Compound & Space group & Case & Functional & Remark & Result \\
\hline
polar orthorhombic (Pca21) ZrO2 with Gd on 6.25% of the cation sites, Ti on 3.12% of the cation sites and compensating vacancies on 1.56% of the O sites & - & stress-free, one quasi-random Zr29Gd2TiO63 cell & HSE06 & not checked against measurements & tr(ε_∞)/3 4.63 \\
α-quartz O2Si & P3221 & defect pair of a C substitutional on Si and a Ge substitutional on Si (C_Si–Ge_Si), charge 0, atom: C with 4 O at 1.39 to 1.41 Å, part of the defect & PBEsol ΔSCF on r2SCAN geometries & such values missed their lab check & ΔE_B(C 1s) relative to C_Si (q = 0) -0.17 eV \\
low-density a-InGaZnO4 model with ρ = 5.53 g·cm⁻³ & - & Zn atom (neighbours O at 1.89, 1.93, 1.94 and 2.19 Å; nearest metal Ga at 2.77 Å; 2.83 Å from the defect) at an O vacancy (charge +2; the missing O was bonded to 1 In, 2 Ga and 1 Zn; nearest metals Ga at 2.1 Å, Ga at 2.2 Å, In at 2.5 Å, Zn at 2.8 Å and Ga at 3.7 Å) & LAK ΔSCF on r2SCAN geometries & not checked against measurements; a learned potential made the glass; without the cell's charged background, about 0.2 eV higher per unit of positive charge & Zn 2p chemical shift in binding energy, referenced to the average of all Zn sites in the defect-free film 0.59 eV \\
Sn(NEtMe)4 adsorbed on hydroxylated α-Al2O3(0001), with 15.3 bridging OH per nm² & - & coverage 0.73 per nm², intact & HSE06-D3//r2SCAN+rVV10 & not checked against measurements & electronic adsorption energy ΔE_ads, exothermic negative -1.18 eV \\